ScTi2VZn2 in P4/mmm by PBE -> cell volume per atom 16.6 Å^3/atom